Computed values

When the band of the C-C stretch of CH bonded to two C and Ru (mixed with the bend of CH bonded to two C and Ru; the highest in wavenumber of 4 such; one mode per cell) at the reacting site after the step C5H5* → C5H4* + H* (earlier: Cp is adsorbed alone) on bare (0001)-oriented Ru (in-plane cell area of 1.0 nm²) is calculated with DFT-PBEsol (remark: not checked against measurements; the product may have lower forms), the IIR per cell (E ⊥ surface) is 0.0 km/mol.
We ran DD-r²SCAN on a complex of tungsten on the hafnium site and silicon on the hafnium site in monoclinic hafnium dioxide (net spin moment: 0 μB for charge +2, 1 μB for charge +1) (remark: such values missed their lab check) and found that its vertical emission energy for recombination of a conduction band electron with the defect in charge state +2 is 2.11 eV and its E_opt (vertical), electron photoionization to the conduction band from charge +1 is 4.02 eV.
When Co_Sc substitution at the Σ5 (310)[001] STGB in Cu3Au-type Al3Sc (segregant areal density 0.95 nm^-2) is calculated with RPBE (remark: not checked against measurements), the most-stable-site segregation energy, bulk Al3Sc same-site reference, negative when bound is -1.28 eV.
We ran DFT-r2SCAN on an O vacancy with 2 N in place of 2 O beside it near the interface of monoclinic HfO2(001) on amorphous SiO2 (0.7 Å from interface 1 in m-HfO2) (remark: one site in one model; the same calculation in HSE06 missed its lab check) and found that its E(0/-1) − Ev, m-HfO2 is 3.96 eV.
We ran LAK on r²SCAN geometries on an In atom (bonded to 5 O; 2.66 Å from the defect) at interstitial H (charge -1; as a hydroxyl; nearest metals Ga at 2.6 Å, In at 2.7 Å, Ga at 2.8 Å, Ga at 2.9 Å and Ga at 3.2 Å) in amorphous In-Ga oxide (In:Ga = 1:5) (remark: such values missed their lab check, which had only other elements; a learned potential made the glass; metals trap two of the electrons, and in HSE06 such forms are almost never as stable as charge +1; includes a lasting rearrangement of the glass) and found that its ¹¹⁵In quadrupolar coupling constant C_Q is -333 MHz.
When the band of the C-C stretch of CH2 bonded to two C (mixed with the bend of CH bonded to two C and Ru; one mode per cell) at the reacting site after the step Ru(chd)(CO)3 → Ru(chd)(CO)2* + CO (chd = 1,3-cyclohexadiene) on SiO2(101) (α-cristobalite, 4.9 single silanols/nm²) (in-plane cell area of 1.6 nm²) is calculated with rev-vdW-DF2 (remark: such values missed their lab check in r2SCAN+rVV10; the product may have lower forms), the harmonic vibrational frequency is 834 cm^-1.
We ran DFT-r2SCAN on a complex of silicon on the zirconium site and aluminum on the zirconium site in monoclinic zirconium oxide (charge -1, C1 symmetry, atom: the defect's Al, with 6 O as neighbours) and found that its largest principal self-force constant with all other atoms frozen is 17.5 eV/Å², its intermediate principal value of the onsite force-constant tensor Φii (all other atoms clamped) is 13.7 eV/Å² and its self-force constant along the softest principal axis with the rest of the lattice frozen is 11.6 eV/Å².
We ran rev-vdW-DF2 on the reaction NiCp(NO)* → Ni(Cp)* + NO* on Si-terminated NiSi2(111) precovered with 5.2 I per nm² (in-plane cell area 1.15 nm²) and found that its length of the breaking Ni-N bond in the transition state is 2.63 angstrom, its magnitude of the imaginary vibrational wavenumber at the saddle point, slab kept rigid is 80 cm^-1, its net adsorbate charge at the transition state from Bader analysis is -0.63 e and its ZPVE correction to the forward barrier height is -0.01 eV.